Q: What does GGA-PBE give for RhSn2 (space group I4/mcm)?
A: The crystallographic density Dx is 9.30 g/cm^3, the decomposition energy ΔEd (compound minus competing phases) is 16 meV atom⁻¹, the atomisation energy per atom is 4.40 eV/atom and the DOS at EF is 0.42 per eV per atom.
Experiment gives RhSn2 (CoGe2 type) a density of 9.39 g/cm³ (low-temperature form).

Q: What does GGA-PBE give for Y2IrCd (space group Fm-3m)?
A: The average volume per atom is 22.7 Å³ per atom.

Task: estimate the r²SCAN result for Ac2Cu2O5 (space group Pmmm).
Answer: maximum magnetic moment on an individual atom 0.50 Bohr magnetons, μ_0M_s 0.00 T and energy of the lowest non-ferromagnetic order relative to the ferromagnetic state -50 meV per magnetic atom

Task: estimate the r2SCAN+rVV10 result for TlCrBr3 (space group C2/c).
Answer: calculated Eg (direct) 0.94 eV